Simulation summary

At the r²SCAN level, Na2SiH6 (space group #225) shows an energy separation between the two highest valence bands of 2.03 eV.

According to r2SCAN+rVV10, C10H8B2N4F4 (space group #12) has an energy separation between the two highest valence bands of 0.48 eV.

At the r²SCAN level, KCdAu3(CN)6 (space group #149) shows an energy separation between the two highest valence bands of 0.00 eV.

At the r2SCAN+rVV10 level, C4H7N9 (space group #14) shows an energy separation between the two highest valence bands of 0.00 eV.

At the r2SCAN+rVV10 level, BaYCuTeS2 (space group Cmcm) shows an energy separation between the two highest valence bands of 0.20 eV.

According to r2SCAN+rVV10, Rb2AgAsCl6 (space group #225) has an energy separation between the two highest valence bands of 0.99 eV.

At the r²SCAN level, YZn3As3 (space group Pnma) shows an energy separation between the two highest valence bands of 0.01 eV.

According to r2SCAN+rVV10, C10H28Cl2N2O2S2 (space group #2) has an energy separation between the two highest valence bands of 0.34 eV.

At the r2SCAN+rVV10 level, KSrScCl6 (space group #163) shows an energy separation between the two highest valence bands of 0.00 eV.

At the r²SCAN level, Ba2CaSeO6 (space group #225) shows an energy separation between the two highest valence bands of 0.00 eV.

According to r2SCAN+rVV10, Cs2CdTe2 (space group #72) has an energy separation between the two highest valence bands of 0.00 eV.

At the r²SCAN level, Sr2PdMoO6 (space group C2/m) shows an energy separation between the two highest valence bands of 0.21 eV.

According to r2SCAN+rVV10, Ca2GeTe3 (space group Immm) has an energy separation between the two highest valence bands of 0.25 eV.

At the r2SCAN+rVV10 level, CsRbSe5 (space group #8) shows an energy separation between the two highest valence bands of 0.68 eV.

According to r2SCAN+rVV10, C12H15N7O2 (space group #11) has an energy separation between the two highest valence bands of 0.21 eV.

According to r2SCAN+rVV10, ordered Ga0.5Al0.5Cl2 (space group #52) has an energy separation between the two highest valence bands of 0.00 eV.